Simulation summary

| Formula | Space group | Case | Functional | Remark | Result |
|---|---|---|---|---|---|
| γ-Li₃PO₄ | - | -2% biaxial strain in the (001) plane | DFT (PBEsol) | doubtful | harmonic mean of the directional hole effective masses 3.328 mₑ |
| GeSi₅ | P2/m | - | SevenNet-0 (machine-learned potential) | - | volume 20.9 A^3/atom |
| Ta₃Nb₄N₇ | I4/mmm | I4/mmm order with 57% unlike pairs | PET-OMat-S (machine-learned potential) | - | c44 54.59 GPa |
| PtFeSn₂O₆ | Cmmm | - | PBE+U | - | enthalpy of formation -1.66 eV/atom |